CsBrF₆ (R-3m, no. 166), (11-20) surface, 11.5 Å thick layer
functional: DFT-r2SCAN
valence band maximum below the vacuum level: 8.22 eV

SnSi₃C₂Ge₂ (P3m1, no. 156)
functional: DFT-HSE06
mean density of states in a window of roughly ±0.4 eV centred on EF: 0.065 states/eV per atom

CsSnS₃ (cesium tin sulfide) (P-1, no. 2)
functional: DFT-HSE06
calculated E_gap: 2.91 eV
experiment: band gap = 2.44 eV (triclinic)

theta-TaN, substitutional Cd on the Ta site (Cd_Ta), 1/18 substitution
functional: vdW-DF
mean density of states in a window of roughly ±0.4 eV centred on EF: 0.197 states/eV per atom